Calculated properties

Calculations on an In atom (bonded to 5 O; to 6 O without the defect; 3.59 Å from the defect) at an O vacancy holding one H (charge +1; as H on metal; the missing O was bonded to 2 Ga and 1 Zn; nearest metals Ga at 1.8 Å, Ga at 2.1 Å, Zn at 2.7 Å, In at 3.6 Å and In at 3.9 Å) in low-density amorphous structure of InGaZnO$_4$ at 5.24 grams per cubic centimetre with LAK on r²SCAN geometries (remark: such values missed their lab check, which had only other elements; a learned potential made the glass) yield a quadrupole coupling C_Q of ¹¹⁵In of -309 MHz. Calculations on an In atom (bonded to 6 O at 2.05 to 2.27 Å) in amorphous InGaZnO_x (In/Ga/Zn molar ratio 2/3/1) (pristine, quenched model 2) with r²SCAN (remark: such values missed their lab check, which had only other elements; a learned potential made the glass) yield a quadrupole coupling C_Q of ¹¹⁵In of 219 MHz and a field-gradient asymmetry η of 0.48.